Computed values

* CdPb3S4 (Pm-3m): DFT (LDA) (remark: doubtful: it includes the strain energy of another functional's geometry) energy of mixing ΔE_mix (reference states: PbS and CdS, both in space group Fm-3m) 53.95 meV atom⁻¹